DFT results

crystal  symmetry  case  observed  theory  result
tetragonal W2LaLiSe8  I-4, tetragonal  -  -  PET-OMat-S (machine-learned potential)  atomic volume 27.8 A^3/atom
BaSrHf2O6  P4/mmm  P4/mmm order with 67% unlike pairs  -  DFT-r2SCAN  unit-cell edge length a 4.135 Å; unit-cell parameter c 8.266 Å; density 7.963 g/cm3; mean distance to the closest neighbouring atom 2.237 Å
tetragonal NiCoSi4  P4/mmm, tetragonal  6 GPa  -  GFN1-xTB (tight binding)  atomic volume 13.6 A^3/atom
tetragonal Ti2PbSrO6  I4mm, tetragonal  uniaxially strained by -1.5% along [001]  -  MACE-MPA-0 (machine-learned potential)  strain energy 0.564 meV atom⁻¹; uniaxial stress (+ tensile, − compressive) -1.043 GPa
rhombohedral SnBeAs2  R3m, rhombohedral  -  -  PBEsol+D3(BJ)  theoretical electronic band gap 0.00 eV
Pt  Fm-3m  -  shear modulus 64 GPa (approximate, sample dependent), Young's modulus 165 GPa (fcc, 298 K, annealed), C11 347 GPa (fcc), C12 250.7 GPa (single crystal, 300 K)  DFT-PBE  average DOS within approximately ±0.2 eV of the Fermi level 1.905 states/eV per atom; ⟨vF⟩ 4.054 10⁵ m/s; arithmetic mean of the Voigt and Reuss shear moduli 63.67 GPa; Young's modulus E in the Hill approximation 176.3 GPa; C11 311.5 GPa; C12 225.7 GPa
rhombohedral ordered Si2.5Sn0.5C2  R3m, rhombohedral  3 GPa  -  rev-vdW-DF2  average DOS within approximately ±0.2 eV of the Fermi level 0.217 states/eV per atom
4H-ZnS  P63mc  +1.5% biaxial strain in the (0001) plane  unstrained ZnS (phase not stated): electron mass 0.27 m_e (300 K, zincblende and wurtzite not distinguished)  DFT (LDA)  electron effective mass m* 0.17 m₀
monoclinic BiNbTa2O10  Pm, monoclinic  -  -  DFT-PBE  ΔHf -2.23 eV atom⁻¹
monoclinic VTa2C3  C2/c, monoclinic  -  -  PET-MAD-S 1.6 (machine-learned potential)  atomic volume 10.5 A^3/atom
HfNbAlC  P3m1  -  -  DFT-r2SCAN  ΔHf -0.72 eV atom⁻¹
fcc nickel  -  -  saturation moment per atom 0.6 μB (bulk)  DFT-PBE  magnetization M 0.67 μB/atom
orthorhombic V2NaRb3O7  C2221, orthorhombic  -  -  DFT-r2SCAN  highest spin moment of any atom 0.000 Bohr magnetons
rhombohedral ordered In0.5Ga0.5S0.5Se0.5  R3m, rhombohedral  +1.6% equibiaxial strain in (0001)  -  LDA (VWN)  theoretical minimum direct band gap 0.290 eV
monoclinic ordered Sn0.5Ge0.5Se0.25Te0.75  Pm, monoclinic  -  -  r²SCAN+rVV10  ΔHf -0.18 eV atom⁻¹
orthorhombic Ag2PtH2  Immm, orthorhombic  uniaxially strained by -0.75% along [010]  -  PET-MAD-S 1.6 (machine-learned potential)  atomic volume 11.9 A^3/atom
tetragonal aluminum orthophosphate  I-4, tetragonal  -  -  GLLB-SC  electron effective mass m* 0.61 m₀
orthorhombic Zn2Ca  Imma, orthorhombic  3 GPa  -  DFT-PBEsol  atomic volume 19.1 A^3/atom
cubic Sn2Ir  Fm-3m, cubic  3 GPa  Sn2Ir (cF12, Fm-3m) at ambient pressure: a = 6.34 Å  DFT-PBEsol  unit-cell edge length a 6.292 Å; density 11.46 g/cm3; mean distance to the closest neighbouring atom 2.724 Å; distance from iridium to the closest atom in its first coordination shell 2.724 Å; longest center-to-vertex distance in the Ir coordination polyhedron 2.724 Å; relative volume change -2.144 %
hexagonal Mn3CrO8  P63mc, hexagonal  -  -  PBE+U  highest spin moment of any atom 3.200 Bohr magnetons
Zr2TiN3  C2/m  C2/m order with 44% unlike pairs  -  PET-OMat-S (machine-learned potential)  atomic volume 11.3 A^3/atom
orthorhombic ordered Mo0.5W0.5N  Pmm2, orthorhombic  -  -  DFT-PBE  average DOS within approximately ±0.2 eV of the Fermi level 0.501 states/eV per atom; ⟨vF⟩ 5.531 10⁵ m/s
orthorhombic TiGeO4  Pmn21, orthorhombic  -  -  DFT-r2SCAN  theoretical electronic band gap 2.07 eV
cubic cobalt disulphide  Pa-3, cubic  NM calculation  -  DFT-r2SCAN  average DOS within approximately ±0.4 eV of the Fermi level 0.748 states/eV per atom